DFT-LDA gives AlBAs2 (P-6m2) a lowest zone-center optical phonon frequency (negative if imaginary) of -224.2 cm⁻¹.

GGA-PBEsol gives Sb2CS (R3m) (remark: doubtful; without LO-TO splitting) a highest-frequency Γ mode without LO–TO splitting of 515 cm⁻¹.

WC predicts that rutile WO2 has a D(E) averaged from about 0.2 eV below to about 0.2 eV above EF of 0.244 states/eV per atom.

GGA-PBEsol gives Fe2SbBr (R-3m) a ρ of 6.408 g/cm³, a ⟨dNN⟩ of 2.651 angstrom, an a of 4.107 angstrom, a lattice parameter c of 16.68 angstrom and a ⟨dNN⟩ (Sb site, 6-fold coordination) of 2.508 angstrom.